Calculations on ordered InAs0.25P0.75 (No. 121) with r²SCAN yield a bulk modulus B of 66 GPa. Calculations on YCo2B2 (I4/mmm) with r²SCAN yield a bulk modulus B of 155 GPa. With r2SCAN+rVV10, we obtain for In2TeS2 (No. 9) a bulk modulus B of 27 GPa. With r²SCAN, we obtain for KTl(CN)4 (No. 88) a bulk modulus B of 10 GPa. With r2SCAN+rVV10, we obtain for RuAsP (P2/m) a bulk modulus B of 184 GPa. Calculations on Ag2CdSnTe3S (No. 1) with r²SCAN yield a bulk modulus B of 43 GPa. With r²SCAN, we obtain for MnRhZn6 (No. 123) a bulk modulus B of 121 GPa. With r²SCAN, we obtain for Fe2CoGa (No. 216) a bulk modulus B of 173 GPa. Calculations on Na3Cu2GaO6 (No. 12) with r²SCAN yield a bulk modulus B of 86 GPa. With r²SCAN, we obtain for ZnBeGe2N4 (No. 82) a bulk modulus B of 197 GPa. Calculations on AuAl (No. 62) with r²SCAN yield a bulk modulus B of 116 GPa. Calculations on SiTe (P-3m1) with r2SCAN+rVV10 yield a bulk modulus B of 33 GPa.